compound & space group & functional & result \\
\hline
Cs$_3$SmEr$_2$Se$_6$ & C2/m, no. 12 & r²SCAN+rVV10 & formation energy -2.03 eV/atom \\
TiRuPtZn & F$\bar{4}$3m, no. 216 & DFT-r2SCAN & shear modulus 102 GPa; Young's modulus 264 GPa; Poisson ratio 0.30; density 12 g/cm³; hydrostatic bulk modulus 221 GPa; universal anisotropy index 0.18 \\